Calculated properties

Zr3SSe3Te2, isolated sheet by r2SCAN meta-GGA → theoretical smallest direct gap 0.438 eV
L21 MnCo2Sb by DFT (PBEsol) (remark: doubtful) → DOS near EF (about ±0.2 eV) 0.527 states/eV per atom, degree of spin polarisation around EF -15.09 %
Ag2NiSn (P4/nmm, tetragonal), biaxial ε∥ = -3%, (001) plane by PET-OMAD-S (machine-learned potential) → energy relative to the unstrained structure 5.578 meV atom⁻¹, avg. in-plane stress (+ = tension) -2.079 GPa
Cd2STe (P-4m2), +0.5% biaxial strain in the (110) plane by DFT (PBE) → lowest Γ-point phonon frequency excluding acoustic modes (imaginary reported as negative) 42.14 cm⁻¹